Formula  Space group  System  Method  Remark  Result
Ta8Nb3  C2/m  -  r²SCAN  -  lattice parameter a 15.49 Å; lattice parameter b 4.666 Å; c lattice constant 5.490 Å; density 14.45 g/cm^3; average distance from each atom to its closest neighbor 2.838 Å; conventional unit cell angle β 90.14 °
Ba2Ga3Si  Fmmm  neutral Ga-on-Si antisite, 24-atom cell, from the pure elements  SevenNet-l3i5 (machine-learned potential)  -  defect formation enthalpy ΔH_f 0.03 eV
Cu2Sb2S5  -  Ti_Sb center in a sheet, 1 in 8  GGA-PBEsol  -  work function φ 5.78 eV
In4Al2NP5  Pm  Ge substituting for P (site 4 of 5), 1 in 10  GGA-PBEsol  doubtful: the moment doesn't fit the electron count, so bands are partly filled on this k-mesh  total magnetic moment per cell 0.688 Bohr magnetons; maximum spin magnetic moment on a single atom 0.136 Bohr magnetons
Pb3SnTe3S  Cm  -  GGA-PBEsol  -  atomic volume 30.6 A^3/atom
Fe4ZnGa  C2/m  (010) surface, 8.1 Å film  r²SCAN  -  surface energy 1.99 J m-2
Ba3Hg2P4  C2/m  -  GGA-PBEsol  -  ΔH_f -0.77 eV atom⁻¹
La2In  Pnma  (001) surface, 9.8 Å film  GGA-PBEsol  -  average distance from each atom to its closest neighbor 3.202 Å; slab thickness between the outermost nuclei 8.092 Å; separation of the closest pair of atoms 3.136 Å
SnGe2Si3N8  R-3m  P substituting for N (next to 1 Ge and 3 Si), 1 in 16  SCAN  doubtful: it includes the strain energy of another functional's geometry  substitutional energy 3.16 eV
Pd2Ni  I4/mmm  (100) surface, 6.8 Å film  HSEsol  -  average DOS within approximately ±0.2 eV of the Fermi level 0.320 states/eV per atom; electron spin polarization in an energy window around E_F -33.25 %; maximum spin magnetic moment on a single atom 1.467 Bohr magnetons
ScSbSe  P4/nmm  (110) surface, 5.4 Å film  DFT-LDA  -  work function φ 3.69 eV
NaAlSi  P4/nmm  Zn substituting for Si, 1 in 8  r²SCAN  -  lattice parameter a 4.112 Å; c lattice constant 7.319 Å; average distance from the impurity site to the 4 nearest atoms 2.551 Å; relative variation of the volume per atom 0.498 %